First-principles data

r²SCAN+rVV10 run on Y3Au3Bi4 (P3m1) finished: calculated band gap = 0.00 eV
r²SCAN+rVV10 run on GeTe2 (I-42d) finished: net magnetic moment = 0.00 μB/atom